First-principles data

Compound  Symmetry  System  Method  Remark  Result  experiment
Na6SnWO8  P2  -  PBEsol  -  lowest ω_opt(Γ) (< 0 if imaginary) 68.11 cm^-1  -
SbNbO4  Pna21  +1% biaxial strain in the (001) plane  r²SCAN  -  lowest ω_opt(Γ) (< 0 if imaginary) 37.23 cm^-1; orientationally averaged electronic relative permittivity ε_r,∞ 5.506; long-wavelength index of refraction (isotropic average) 2.346  unstrained SbNbO4 (stibiocolumbite, Pna21): refractive index = 2.4588 (at 589 nm, greatest principal value, natural mineral, may contain Ta)
CaCdPF  P4/nmm  -  WC  -  lowest ω_opt(Γ) (< 0 if imaginary) 66.22 cm^-1  -
B2 ScAl  -  -1.5% biaxial strain in the (001) plane  LDA  doubtful: differences from other cells or methods may come from unequal k-meshes, smearings or other settings  lowest ω_opt(Γ) (< 0 if imaginary) 298.1 cm^-1  -
ordered ZnSe0.75Te0.25  Cm  -  PBE  -  lowest ω_opt(Γ) (< 0 if imaginary) 47.96 cm^-1  -
Cd2ZnTe3  Imm2  -3% biaxial strain in the (010) plane  r²SCAN  -  lowest ω_opt(Γ) (< 0 if imaginary) 37.02 cm^-1  -
Bi2O2Se  I4/mmm  -  CHGNet 0.3.0 (machine-learned potential)  -  lowest ω_opt(Γ) (< 0 if imaginary) -38.00 cm^-1  -
YAlO3  R32  -  r²SCAN  -  lowest ω_opt(Γ) (< 0 if imaginary) 124.4 cm^-1  -
ordered Zr0.75Hf0.25O2  P-43m  -  PBEsol  doubtful  lowest ω_opt(Γ) (< 0 if imaginary) -40.10 cm^-1  -
MnAu2  I4/mmm  -  revPBE  -  lowest ω_opt(Γ) (< 0 if imaginary) 100.8 cm^-1  -
GaBP2  P-4m2  -  PET-OMat-S (machine-learned potential)  -  lowest ω_opt(Γ) (< 0 if imaginary) 172.6 cm^-1  -
Ga4PAs2Sb  Pm  on the lattice of In4PAs2Sb  PBE  -  lowest ω_opt(Γ) (< 0 if imaginary) 62.87 cm^-1  -
Cd2AsCl  P3m1  -  PBE  -  lowest ω_opt(Γ) (< 0 if imaginary) 29.22 cm^-1  -
SnSi5Ge6  C2  -2% biaxial strain in the (010) plane  PET-MAD-S 1.6 (machine-learned potential)  -  lowest ω_opt(Γ) (< 0 if imaginary) 76.87 cm^-1  -
AuZn3  P-6m2  -  WC  -  lowest ω_opt(Γ) (< 0 if imaginary) 63.54 cm^-1  -
SnSi2Ge3  I-4m2  +3% biaxial strain in the (001) plane, other dimensions held  PBEsol  -  lowest ω_opt(Γ) (< 0 if imaginary) 62.86 cm^-1  -
GaBAsSb  R3m  -  PBE+D3  -  lowest ω_opt(Γ) (< 0 if imaginary) 79.94 cm^-1  -
AuAg9InBi  Pm  -  MACE-MPA-0 (machine-learned potential)  -  lowest ω_opt(Γ) (< 0 if imaginary) 35.86 cm^-1  -
ordered Ge0.75Si0.25  P63mc  -  PET-MAD-S 1.6 (machine-learned potential)  -  lowest ω_opt(Γ) (< 0 if imaginary) 52.34 cm^-1  -
CsSb2Se6  Fd-3m  -  SevenNet-0 (machine-learned potential)  -  lowest ω_opt(Γ) (< 0 if imaginary) -46.19 cm^-1  -
K2ClBr  R-3m  -  PBE  -  lowest ω_opt(Γ) (< 0 if imaginary) 78.74 cm^-1  -
RuNiSi4  R-3m  -  PBEsol  -  lowest ω_opt(Γ) (< 0 if imaginary) 90.31 cm^-1  -
Ga4TeSeS2  R3m  -  SevenNet-0+D3(BJ) (machine-learned potential)  -  lowest ω_opt(Γ) (< 0 if imaginary) 17.70 cm^-1  -
SnSc2Te4  -  sheet  PBE  -  lowest ω_opt(Γ) (< 0 if imaginary) 34.77 cm^-1  -